BN (space group F-43m, no. 216) / HSE06@PBE / computed energy gap: 5.87 eV; vs measured: band gap 6.0 eV (cubic, uncertainty 0.5 eV, X-ray emission spectra)